Computed values

Within PBEsol, the silicon vacancy on the silicon-terminated (101) face of LaSi2 in the ThSi2 structure (top atoms rearranged into the most stable geometry found in the bulk-terminated surface cell) (remark: the same calculation in r2SCAN missed its lab check on pure metals' adatoms; this form of the face wouldn't be stable in equilibrium) is found to have an activation energy for migration along [010] of 0.68 eV and a diffusion activation energy parallel to [010], including the defect formation energy, for the stoichiometric crystal at 300 °C of 0.95 eV.

Within optB86b-vdW on r2SCAN geometries, Zr migration by the vacancy mechanism in HfC (space group Fm-3m) (on Hf's site, paired with a vacancy of Hf) (remark: not checked against measurements; a lower path may be missing; activation energies built on it missed their lab check) is found to have an Em (3D) of 4.81 eV and a highest saddle-point energy for solute jumps, relative to the most stable solute–vacancy pair of 4.73 eV.

Vacancy-mediated migration of Be in MoP (molybdenum phosphide) (space group #187) (on the P sublattice, in a pair with one P vacancy) was studied in optB86b-vdW on r2SCAN geometries (remark: not checked against measurements; activation energies built on it missed their lab check), where its in-plane migration barrier, (001) plane equals 2.02 eV, its upper bound on the 3D migration barrier equals 4.54 eV and its highest saddle-point energy for solute jumps, relative to the most stable solute–vacancy pair equals 0.96 eV.

Within RPBE, diffusion of the pair of substitutional Cu and a vacancy on Si sites in bulk C11b WSi2 (remark: not checked against measurements) is found to have an E_mig of 0.55 eV.

Ta migration by the vacancy mechanism in IrAl (space group Pm-3m) (on Ir's site, paired with a vacancy of Ir) was studied in RPBE on r2SCAN geometries (remark: not checked against measurements; an upper bound; activation energies built on it missed their lab check), where its Em (3D) equals 4.34 eV and its highest saddle-point energy for solute jumps, relative to the most stable solute–vacancy pair equals 2.72 eV.

Within optB86b-vdW on r2SCAN geometries, vacancy-mediated migration of Ir in Mo3Si (trimolybdenum silicide) (space group #223) (on the Mo sublattice, in a pair with one Mo vacancy) (remark: not checked against measurements; an upper bound; activation energies built on it missed their lab check) is found to have a diffusion barrier along [010] of 2.83 eV, an upper bound on the 3D migration barrier of 2.91 eV and a highest saddle-point energy for solute jumps, relative to the most stable solute–vacancy pair of 1.99 eV.

Within RPBE, vacancy-mediated diffusion of substitutional Ni paired with a vacancy on the Ru sublattice along the Σ3 (111)[1-10] symmetric tilt boundary of CsCl-type RuAl (remark: not checked against measurements) is found to have a migration energy barrier in the [1-10] direction of 2.12 eV, a migration energy barrier in the [11-2] direction of 2.12 eV, a lowest activation energy for migration along the boundary minus that in the bulk of 0.11 eV and a migration barrier in the easiest direction minus the bulk's, plus the segregation energy of -0.65 eV.

Within r2SCAN, diffusion of interstitial vanadium in Ta4N5 (space group #87) (remark: not checked against measurements) is found to have a diffusion barrier along [001] of 5.19 eV, an upper bound on the 3D migration barrier of 5.20 eV and a transition-state solution energy of V, highest saddle, vs. elemental bulk V of 5.13 eV.

Within r2SCAN, vacancy-mediated migration of Bi in Ni2Al3 (space group #164) (on the Al sublattice, in a pair with one Al vacancy) (remark: not checked against measurements; an upper bound; activation energies built on it missed their lab check) is found to have an in-plane migration barrier, (001) plane of 1.85 eV, an upper bound on the 3D migration barrier of 2.44 eV and a highest saddle-point energy for solute jumps, relative to the most stable solute–vacancy pair of 0.96 eV.

Diffusion of interstitial Re in MoN (molybdenum mononitride) (space group #62) (b < c < a) was studied in optB86b-vdW on r2SCAN geometries (remark: not checked against measurements; the perfect host can distort, which makes this less sure), where its diffusion barrier along [010] equals 3.63 eV, its upper bound on the 3D migration barrier equals 3.63 eV and its transition-state solution energy of Re, highest saddle, vs. elemental bulk Re equals 11.59 eV.

Within RPBE on r2SCAN geometries, Mg migration by the interstitial mechanism in Ta2C (space group P-3m1) (remark: not checked against measurements) is found to have an in-plane migration barrier, (001) plane of 3.10 eV, an upper bound on the 3D migration barrier of 4.31 eV and a transition-state solution energy of Mg, highest saddle, vs. elemental bulk Mg of 10.14 eV.

In migration by the vacancy mechanism in RuTi (space group Pm-3m) (on Ru's site, paired with a vacancy of Ru) was studied in optB86b-vdW on r2SCAN geometries (remark: not checked against measurements; a structure wasn't relaxed in its final electronic state; an upper bound; activation energies built on it missed their lab check), where its Em (3D) equals 3.95 eV and its highest saddle-point energy for solute jumps, relative to the most stable solute–vacancy pair equals 1.35 eV.

Ir migration by the vacancy mechanism in MoC (space group P-6m2) (on C's site, paired with a vacancy of C) was studied in r2SCAN (remark: not checked against measurements; an upper bound; activation energies built on it missed their lab check), where its in-plane migration barrier, (001) plane equals 3.24 eV, its upper bound on the 3D migration barrier equals 4.48 eV and its highest saddle-point energy for solute jumps, relative to the most stable solute–vacancy pair equals 1.55 eV.

Within RPBE on r2SCAN geometries, Ge migration by the vacancy mechanism in Nb4N3 (space group I4/mmm) (on Nb's site, paired with a vacancy of Nb) (remark: not checked against measurements; activation energies built on it missed their lab check) is found to have an in-plane migration barrier, (001) plane of 3.26 eV, an upper bound on the 3D migration barrier of 3.80 eV and a highest saddle-point energy for solute jumps, relative to the most stable solute–vacancy pair of 2.26 eV.

Within r2SCAN, vacancy-mediated migration of La in HfB2 (hafnium diboride) (space group #191) (on the Hf sublattice, in a pair with one Hf vacancy) (remark: not checked against measurements; activation energies built on it missed their lab check) is found to have an in-plane migration barrier, (001) plane of 6.29 eV, an upper bound on the 3D migration barrier of 9.76 eV and a highest saddle-point energy for solute jumps, relative to the most stable solute–vacancy pair of 3.44 eV.

Within RPBE on r2SCAN geometries, Pd migration by the vacancy mechanism in Ti2AlN (space group P63/mmc) (on Al's site, paired with a vacancy of Al) (remark: not checked against measurements; activation energies built on it missed their lab check) is found to have an in-plane migration barrier, (001) plane of 0.75 eV and a highest saddle-point energy for solute jumps, relative to the most stable solute–vacancy pair of 0.63 eV.